DFT results

Within r²SCAN, the (100) surface of Ca3Zn8 (space group Immm) (ending in Ca3Zn8 over Ca3Zn8) is found to have a shift of the outer Ca atoms toward the vacuum, relative to the slab midplane of -0.06 Å.
Within r²SCAN, the (20-1) surface of Co3Si4 (space group C2/m) (ending in Si over Si and Co) is found to have a shift of the outer Si atoms toward the vacuum, relative to the slab midplane of -0.44 Å.
the Al4SiC4 (11-20) surface (space group P6_3mc, hexagonal) (top layer Al4SiC4, then Al4SiC4) was studied in r²SCAN, where its shift of the outer Si atoms toward the vacuum, relative to the slab midplane equals -0.37 Å.
the Tb2Al3Si2 (010) surface (space group C2/m, monoclinic) (top layer Tb2Al3Si2, then Tb2Al3Si2) was studied in r²SCAN, where its shift of the outer Si atoms toward the vacuum, relative to the slab midplane equals 0.14 Å, its shift of the outer Al atoms toward the vacuum, relative to the slab midplane equals -0.02 Å and its shift of the outer Tb atoms toward the vacuum, relative to the slab midplane equals 0.03 Å.
the Sc4Ir3Zn (0001) surface (space group R-3m, rhombohedral) (top layer half a plane of Zn, then Sc) was studied in r²SCAN, where its shift of the outer Zn atoms toward the vacuum, relative to the slab midplane equals -0.33 Å.
Within r²SCAN, a (120)-oriented surface of Wadsley–Roth Nb9O21(PO4) (space group I-4, tetragonal) (top layer O, then O, O, O and O) is found to have a shift of the outer O atoms toward the vacuum, relative to the slab midplane of 0.16 Å.
Within r²SCAN, the RbSbBrF3 (001) surface (space group P-1, triclinic) (top layer Br, then Sb) is found to have a shift of the outer Br atoms toward the vacuum, relative to the slab midplane of -0.30 Å.
the Sr2RhF7 (001) surface (space group P2_1/c, monoclinic) (top layer Sr, then F, F and F) was studied in r²SCAN, where its shift of the outer Sr atoms toward the vacuum, relative to the slab midplane equals -0.26 Å.
the RbSbO2 (010) surface (space group C2/c, monoclinic) (top layer Rb, then Sb) was studied in r²SCAN, where its shift of the outer Rb atoms toward the vacuum, relative to the slab midplane equals -0.07 Å.
Within r2SCAN+rVV10, the Na2O2·8H2O (100) surface (space group C2/c, monoclinic) (top layer H, then O) is found to have a shift of the outer H atoms toward the vacuum, relative to the slab midplane of -0.23 Å.
Within r²SCAN, the CaFe2Si2 (001) surface (space group I4/mmm, tetragonal) (top layer half a plane of Ca, then Si) is found to have a shift of the outer Ca atoms toward the vacuum, relative to the slab midplane of -0.15 Å.
the La2Fe2I (0001) surface (space group P6_3/mmc, hexagonal) (top layer half a plane of I, then La) was studied in r2SCAN+rVV10, where its shift of the outer I atoms toward the vacuum, relative to the slab midplane equals -0.15 Å.